DFT results

r2SCAN+rVV10 gives a full inhibitor layer of 1,2,4-triazole (bound by triazole → C2H3N3*) on W(110) (clean surface) (supercell area 1.48 nm², surface density 2.7 molecules per nm²) (remark: sensitive to the site) a mean C–W bond distance between adsorbate and surface of 2.37 Å, a mean N–W bond distance between adsorbate and surface of 2.14 Å, a mean Q_Bader of a molecule's largest adsorbed fragment of -2.16 e and an inhibitor-induced change in the dipole moment of the cell, relative to the uninhibited surface, positive if its positive end points away from the surface of 1.23 e Å.